First-principles data

When CaLa3Ir2 (Ibam) is calculated with r²SCAN, the electronic density of states N(EF) with SO coupling is 0.65 per eV per atom and the cohesive energy with SOC is 5.01 eV per atom.